Computed values

Task: estimate the transition-state theory on r²SCAN+rVV10 result for the reaction O-H* + HfCpCl3 → O-HfCl3* + CpH (HfCpCl3 = trichloro(cyclopentadienyl)hafnium) at a full inhibitor layer of butanethiol (bound by BuSH + OH* → C4H9S* + H2O; 3.3 per nm²) on non-crystalline HfO2 with 6.7 surface OH groups per square nanometer (1.19 nm² slab cell, gas phase at 10 Pa) (remark: not checked against measurements; a surface atom is drawn up, over an unknown barrier; an unconfirmed saddle; one patch of a glass that a learned potential made; the separated products may be too high; with estimated vibrations).
Answer: common logarithm of the net per-site reaction rate in s⁻¹ at 150 °C, competition from other reactions ignored -12.9, common logarithm of the net per-site reaction rate in s⁻¹ at 250 °C, competition from other reactions ignored -9.9 and common logarithm of the net per-site reaction rate in s⁻¹ at 350 °C, competition from other reactions ignored -8.6

Task: estimate the r²SCAN+rVV10 result for the reaction C4H11O2Si* + H2 → C4H12O2Si + H* at a full inhibitor layer of butyltrihydroxysilane (bound by Si(nBu)(OH)3 + H* → SiC4H11O2* + H2O; 2.8 per nm²) on non-crystalline SiO2 with 4.1 surface OH groups per square nanometer (1.45 nm² surface unit cell) (remark: this method missed its lab check on layers' densities and losses; one patch of a glass that a learned potential made; the slab has a lower form).
Answer: E_a from the adsorbed state 2.62 eV, ΔE‡ relative to the separated reactants 2.55 eV, reaction energy from the separated reactants to the adsorbed products 0.89 eV, overall reaction energy, separated reactants to separated products 2.25 eV and E_des of the gaseous product 1.36 eV

Q: What does optB88-vdW//r²SCAN+rVV10 give for dicobalt hexacarbonyl tert-butylacetylene adsorbed on a full inhibitor layer of butanethiol (bound by BuSH → C4H9S* + ½ H2; 5.7 per nm²), less one molecule per cell, on Ru (0001), bare (1.57 nm² surface unit cell) (remark: not checked against measurements)?
A: The adsorption energy for molecular (undissociated) adsorption, negative if favorable is -1.01 eV.

Task: estimate the optB88-vdW//r²SCAN+rVV10 result for the reaction [C6H6N]* + HfCp2Cl2 → Cl* + [C6H6N]Hf(C5H5)2Cl* (HfCp2Cl2 = dichlorobis(cyclopentadienyl)hafnium) at a full inhibitor layer of aniline (bound by aniline → C6H6N* + ½ H2; 2.7 per nm²) on W (110), bare (1.48 nm² surface unit cell) (remark: not checked against measurements).
Answer: reaction energy from the separated reactants to the adsorbed products -0.94 eV

Task: estimate the transition-state theory on rev-vdW-DF2//r²SCAN+rVV10 result for the reaction O-H* + Ru(EtCp)2 → O-Ru(EtCp)* + EtCpH (Ru(EtCp)2 = bis(ethylcyclopentadienyl)ruthenium) at a full inhibitor layer of 3-hexyne (bound by hexyne + H* → C6H11*; 3.1 per nm²), less one molecule per cell, on TiN(111) with a full monolayer of O at the next-layer N lattice sites and 1/3 ML H bonded to O (1.62 nm² slab cell, gas phase at 10 Pa) (remark: not checked against measurements; a higher saddle may lie on the way; no saddle was found; the products lie above the transition state; with estimated vibrations).
Answer: common logarithm of the net per-site reaction rate in s⁻¹ at 150 °C, competition from other reactions ignored -21.9, common logarithm of the net per-site reaction rate in s⁻¹ at 250 °C, competition from other reactions ignored -17.8 and common logarithm of the net per-site reaction rate in s⁻¹ at 350 °C, competition from other reactions ignored -15.0

Q: What does transition-state theory on optB88-vdW//r²SCAN+rVV10 give for the reaction [C6H6N]* + Ta(NtBu)(NMe2)3 → NMe2* + [C6H6N]Ta(NtBu)(NMe2)2 (Ta(NtBu)(NMe2)3 = (tert-butylimido)tris(dimethylamido)tantalum) at a full inhibitor layer of aniline (bound by aniline → C6H6N* + ½ H2; 5.4 per nm²), less one molecule per cell, on Cu (111), bare (1.48 nm² slab cell, gas phase at 10 Pa) (remark: not checked against measurements; a surface atom is drawn up, over an unknown barrier; no saddle was found; the products lie above the transition state; with estimated vibrations)?
A: The common logarithm of the net per-site reaction rate in s⁻¹ at 150 °C, competition from other reactions ignored is -18.9, the common logarithm of the net per-site reaction rate in s⁻¹ at 250 °C, competition from other reactions ignored is -14.9 and the common logarithm of the net per-site reaction rate in s⁻¹ at 350 °C, competition from other reactions ignored is -12.2.